Calculated properties

Formula & System & Method & Calculated direct band gap [eV] \\
\hline
4H-Ge (0001) & slab thickness 13.2 Å, H-passivated & PBEsol & 0.197 \\